Simulation summary

Formula & Symmetry & System & Functional & Result \\
\hline
Ni$_4$CoFeS$_8$ & #119 & Bi$_\text{S}$ (next to 1 Co and 3 Ni), site fraction 1/16 & rev-vdW-DF2 & DOS near E$_F$ (about ±0.4 eV) 0.576 states/eV per atom \\
SnGe$_4$ & #88 & In$_\text{Sn}$, site fraction 1/6 & GGA-PBEsol & DOS near E$_F$ (about ±0.4 eV) 0.154 states/eV per atom \\
Y2FePt3Si4 & C222 & - & HSE12s & DOS near E$_F$ (about ±0.4 eV) 0.296 states/eV per atom \\
Fe$_3$Ge$_2$ & #12 & Os$_\text{Fe}$, site fraction 1/18 & GGA-PBEsol & DOS near E$_F$ (about ±0.4 eV) 0.760 states/eV per atom; spin polarization near the Fermi level -42.50 %; net magnetic moment of the simulation cell (spin only) 28.94 Bohr magnetons; maximum local spin moment 1.880 Bohr magnetons \\
NbV2 & P63/mmc & - & HSE12s & DOS near E$_F$ (about ±0.4 eV) 0.800 states/eV per atom \\
ZnGaSnSb3 & Imm2 & - & GGA-PBEsol & DOS near E$_F$ (about ±0.4 eV) 0.105 states/eV per atom \\
Cu$_3$AgTi$_2$ & #156 & - & r²SCAN & DOS near E$_F$ (about ±0.4 eV) 0.740 states/eV per atom \\
ScTi2Ir9 & P4/mmm & neutral Ir vacancy (site 1 of 4), 48-atom cell & r²SCAN & DOS near E$_F$ (about ±0.4 eV) 0.817 states/eV per atom \\